First-principles data

compound; space group; system; method; remark; result
fcc Cu Σ3(111)[1-10] symmetrical tilt grain boundary with N solute; -; one solute per 0.66 nm² of boundary area; r²SCAN; this method missed its lab check; segregation energy at the most stable site, relative to an interstitial site in bulk Cu (negative = favorable segregation) -0.09 eV
CH2C(O)CHC adsorbed on Mo(110); -; -; RPBE//rev-vdW-DF2; the same calculation in rev-vdW-DF2 missed its lab check; E_f [CH4(g)/H2O(g)/H2(g) reference] 4.29 eV
electron-attachment-induced fragmentation of vapor-phase NbH4 into NbH3⁻ and neutral H; -; -; r²SCAN-D4//ωB97X-D3(BJ); not checked against measurements; thermodynamic energy threshold E_thr at 0 K 1.25 eV
RuAl; Pm-3m; (111) slab, outer planes as cut: Al/Ru/Al/Ru at depths of 0.0/0.9/1.7/2.6 Å; RPBE//rev-vdW-DF2; not checked against measurements; specific surface energy (at mid-range chemical potentials) 2.23 J/m2
W2C; P-31m; vacancy-mediated Si diffusion, W-substitutional, in a pair with V_W, rich limits at Δμ_i = 0 or zero vacancy formation energy, whichever is reached first, without other compounds; PBEsol on r²SCAN geometries; "the same calculation in r2SCAN missed its lab check; diffusion in real samples may be far faster"; "diffusion activation energy at the equilibrium vacancy concentration under W-rich conditions 3.85 eV; diffusion activation energy at the equilibrium vacancy concentration under C-rich conditions 3.75 eV"
neutral Ti atom interacting with a neutral Kr atom in vacuum; -; unrestricted formalism, lowest electronic state obtained; scalar-relativistic MP2; unlike r2SCAN's; "excess of α over β electrons at an interatomic distance of 1 Å 0.00; excess of α over β electrons at an interatomic distance of 1.2 Å 2; excess of α over β electrons at an interatomic distance of 1.3 Å 2; excess of α over β electrons at an interatomic distance of 1.4 Å 2; excess of α over β electrons at an interatomic distance of 2 Å 2; excess of α over β electrons at an interatomic distance of 2.2 Å 2"
amorphous InGaZnO4 with a low mass density of 4.75 g cm⁻³; -; "Ga atom (with a share of the trapped electrons; neighbours O at 1.77, 1.89, 1.90 and 1.92 Å; nearest metal Ga at 2.70 Å; 2.16 Å from the defect) at an O vacancy (charge 0; the missing O was bonded to 1 In, 2 Ga and 1 Zn; nearest metals Ga at 1.6 Å, In at 2.1 Å, Ga at 2.2 Å, Zn at 2.5 Å and Ga at 2.9 Å)"; HSE06 ΔSCF on r²SCAN geometries; "not checked against measurements; a learned potential made the glass"; Ga 2p XPS binding energy shift vs. the mean over Ga atoms in the defect-free film -0.41 eV
Ge; Fd-3m; one-dimensional strain normal to (111), laterally clamped; r²SCAN; -; "dilatation at 18% applied strain in tension 18.0 %; dilatation at 19.5% applied strain in tension 19.5 %; dilatation at 21% applied strain in tension 21.0 %"
vapor-phase oxidative addition (OA) step RhH(CO)3 + HCl → RhH2Cl(CO)3; -; -; transition-state theory with Eckart tunneling on PBE0-D3(BJ)//ωB97X-D3(BJ); "the same calculation in ωB97M-V missed its lab check on rates; may be far slower at low pressure"; "log10 of the bimolecular rate constant in cm³/(molecule·s) at 100 °C (high-pressure limit) -19.4; log10 of the bimolecular rate constant in cm³/(molecule·s) at 200 °C (high-pressure limit) -18.1; log10 of the bimolecular rate constant in cm³/(molecule·s) at 300 °C (high-pressure limit) -17.2; log10 of the bimolecular rate constant in cm³/(molecule·s) at 400 °C (high-pressure limit) -16.5"
gas-phase Ni(CO)2(PF3) fragmentation yielding Ni(CO)(PF3) and CO; -; -; ωB97M-V//ωB97X-D3(BJ); not checked against measurements; energy required to break the bond at T = 0 K 1.41 eV
amorphous SiO2 with 4.1 OH per nm²; -; "etch step (*O)2Si(OH)2 + HCOOH(g) → (*O)Si(OCHO)(OH)2 + *OH (HCOOH breaking the Si-O back bond; once the site has reacted with 1 H2O), at the Si that starts bonded to O at 1.61, O at 1.63, O at 1.63 and O at 1.63 Å, whose 1.63 Å bond breaks, 1.45 nm² cell"; HSE06-D3(BJ)//r²SCAN+rVV10; "one patch of a glass that a learned potential made; one site of one small amorphous model; the surface is metastable, as it has a lower form"; "calculated pre-reaction bandgap of the thin slab with surface states 7.39 eV; slab valence band maximum (VBM) including surface states, relative to vacuum, before reaction -9.02 eV; E_LUMO − E_vac of the slab before reaction -1.63 eV; calculated thin-slab band gap including surface states at the transition state 7.15 eV; calculated E_g of the thin slab with adsorbed products, surface states included 7.27 eV"
4H-SiC; -; O at an interstitial site paired with F at an interstitial site, 4H polytype, charge -1, Cs symmetry, local vibrational mode: the only one, an asymmetric C-O-Si stretch; r²SCAN; -; "ν_harm(¹⁸O) − ν_harm(¹⁶O) for isotopic substitution of the defect O -36.2 cm⁻¹; ¹²C→¹³C isotope shift of the harmonic frequency for one C atom 1.43 Å from the defect's O -15.7 cm⁻¹"
single-layer Ga2Se3 with an α-In2Se3-type structure; -; ε_xx = ε_yy = -1%, geometry optimized from a polar structure, bottom metal CN = 4, top metal CN = 6; r²SCAN+rVV10; not checked against measurements; "minimum Ga–Se distance for 4-fold coordinated Ga 2.32 Å; d_max(Ga–Se) for 4-coordinated Ga 2.45 Å; minimum Ga–Se distance for 6-fold coordinated Ga 2.49 Å; d_max(Ga–Se) for 6-coordinated Ga 2.69 Å"
AlN (wurtzite), Er content 50% of cation sites; -; zero stress, one Al24Er24N48 SQS supercell, best unconstrained minimum-energy path found for switching 48 f.u.; HSE06 on r²SCAN+rVV10 geometries; not checked against measurements; activation barrier for ferroelectric switching 35.5 meV per formula unit
baddeleyite-type HfO2; -; O vacancy paired with In replacing Hf, charge +2, spin 1/2, on the O site with 3 Hf at a mean 2.08 Å, about C1 symmetry, nucleus: O with 2 Hf at 2.19 to 2.27 Å, 1 In at 2.20 Å and 1 O at 2.50 Å, with the most spin; PBEsol on HSE06 geometries; -; "isotropic part of the ¹⁷O hyperfine tensor -23.0 MHz; anisotropic part b of the ¹⁷O hyperfine interaction (A∥ = a_iso + 2b) -77.0 MHz; ¹⁷O quadrupole coupling constant -7.27 MHz; ∫(ρ↑ − ρ↓) dV over the atom's Voronoi cell 0.518 electrons"
InCl3 on amorphous Al2O3 with 7.2 OH/nm²; -; molecularly adsorbed at 0.90 per nm²; RPBE-D3//r²SCAN+rVV10; "not checked against measurements; one small patch, and a learned potential made the glass; counts from the monomer, though the vapour can be largely dimers; the surface is metastable, as it has a lower form; a bond of the surface opens"; E_ads (negative for stable adsorption) -1.68 eV
h-BN; P63/mmc; interstitial Mo; r²SCAN+rVV10 with HSE06 band edges; "a lower state may be missing; less sure for a partly filled d or f shell; a charge may not be stable; the host's gap may be too narrow"; "trap level E_t − E_v (0/2−) 5.38 eV; trap depth E_c − E_t (0/2−) 0.13 eV"
wurtzite GaN(0001) thin-film capacitor with its top and bottom Cu(111) electrodes shorted together; -; 8 cation layers thick, fcc Cu strained to match the film, abrupt interfaces, single domain, layers numbered along the polarization direction; r²SCAN+rVV10; not checked against measurements; "out-of-plane polar shift between the cation and anion sublattices at cation layer 7 0.64 Å; out-of-plane polar shift between the cation and anion sublattices at cation layer 8 0.69 Å"
amorphous oxide with a metal composition of In:Ga:Zn = 1:1:4; -; "O atom (bonded to 2 In and 1 Ga; 3.12 Å from the defect) at interstitial H (charge -1; as H on metal; nearest metals Ga at 1.6 Å, In at 2.2 Å, Zn at 2.5 Å, In at 3.4 Å and Ga at 3.5 Å)"; r²SCAN; "not checked against measurements; a learned potential made the glass; usually not the lowest form at this charge; includes a lasting rearrangement of the glass; without the cell's charged background, about 0.2 eV higher per unit of positive charge; with the core hole its sign may differ"; "initial-state O 1s core-level binding energy shift relative to the O average in the defect-free film 0.09 eV; ΔE_B(O 1s, initial state) with respect to the same site in the defect-free cell 0.42 eV"
Ir(111), with a quarter layer of O in fcc hollows (2×2); -; "N atom (in C6H19N3Si; bonded to H, 2 C and Si) of reacted SiH(NMe2)3 (rearranged), coverage 0.98 per nm²"; r²SCAN ΔSCF on r²SCAN+rVV10 geometries; "its lab check passed, but had no case like this; other products may be lower; the hole is probably overscreened in this small cell"; N 1s binding energy (referenced to the Fermi level, calibrated to one measured line) 400.78 eV
the gas-phase abstraction SiH2(CH3)2 + OH → SiH2(CH2)(CH3) + H2O; -; -; CCSD(T)//ωB97X-D3(BJ); -; ΔH_rxn at 298 K -71.8 kJ mol⁻¹
aniline adsorbed on bare cubic TaN(100), distorted; -; molecularly adsorbed at 0.65 per nm²; vdW-DF2; "the thin slab distorts; the surface is metastable, as it has a lower form"; shortest C-Ta bond length between adsorbate and surface 2.35 Å
Si(100)-(2×1), with one H on each dimer atom; -; "reaction Si(nPr)(OMe)3 → Si(nPr)(OMe)2* + OMe* (opening one of the surface's Si-Si bonds; Si(nPr)(OMe)3 = trimethoxy(propyl)silane), 1.18 nm² cell"; HSE06-D3(BJ)//r²SCAN+rVV10; r2SCAN+rVV10 missed its lab check on barriers; "E_a from the adsorbed state 1.72 eV; saddle-point energy relative to the isolated reactants 1.09 eV"
oxygen vacancy in amorphous In–Ga–Zn–O (In:Ga:Zn = 2:1:1); -; mean over O sites coordinated by 3 In and 1 Zn; r²SCAN; "a learned potential made the glass; not checked against measurements"; energy offset from the mean O site, q = +2 -0.11 eV
ZrN; Fm-3m; free-standing 0.43 nm diameter [110] nanowire, Zr2N2 per period, 4 atoms in total; r²SCAN; -; "bond deficit of the ideal cut normalised to the bulk bond count (r_cut = 2.75 Å) 50 %; fraction of undercoordinated atoms in the ideal bulk-cut structure 100 %"
tetragonal Hf0.5Zr0.5O2 in P42/nmc with Sn at 6.25% of the cation sites and uncompensated O vacancies at 3.12% of the O sites; -; relaxed lattice parameters and positions (zero stress), one Hf15Zr15Sn2O62 SQS, no configurational averaging; LDA; the same calculation in r2SCAN+rVV10 missed its lab check; total energy relative to the ferroelectric orthorhombic phase (Pca21) 17.2 meV per formula unit
N on O's site in amorphous In-Ga-Zn oxide (In:Ga:Zn = 2:1:2); -; at an O site originally bonded to Zn at 1.88 Å, Ga at 2.07 Å, In at 2.16 Å, In at 2.34 Å; r²SCAN; "a learned potential made the glass; not checked against measurements, and a related check on crystals missed; a single hole may be bound too weakly; one site in one model"; effective two-electron correlation energy (U_eff) 0.08 eV
one Cu atom on a substrate-free 1T-PtSe2 single layer with an isolated Se vacancy in the upper atomic plane of Se; -; -; rev-vdW-DF2 on r²SCAN+rVV10 geometries; "not checked against measurements; the highest hop lies on one face, not in the crossing"; "ΔE‡ for downward passage through the sheet, relative to the landing site on the upper face 1.49 eV; out-of-plane diffusion barrier across the sheet from the bottom side, from the landing site 0.73 eV"
gas-phase reaction SbH2(NEtMe) → SbH2(NHMe) + C2H4; -; -; ωB97M(2)//PBE0-D3(BJ); not checked against measurements; enthalpy of reaction at 298 K 79.4 kJ mol⁻¹
Si–Br bond cleavage in SiH3-Br by HF2⁻ in aqueous solution; -; 3 additional explicit water molecules, 1 M etchant, associative mechanism; B3LYP-D4/C-PCM; "this method missed its lab check; rough, as its top isn't a saddle"; G(top) − G(bottom) at 25 °C for the two points that set the ωB97M-V barrier 33.0 kJ mol⁻¹
the gas-phase dissociative ionization e⁻ + BH2(NHMe) → BH2 + NHMe⁺ (rearranged) + 2 e⁻; -; -; CCSD(T)//ωB97X-D3(BJ); not checked against measurements; thermodynamic energy threshold E_thr at 0 K 11.81 eV
(0001) surface of wurtzite (P63mc) AlN; -; with water at a chemical potential of -1.0 eV from a free molecule's energy at 0 K, lowest termination found, mean of both sides, with OH⁻ added on the polarization's positive face and H⁺ added on its negative one; r²SCAN+rVV10; not checked against measurements; water coverage 4.5 H2O per nm²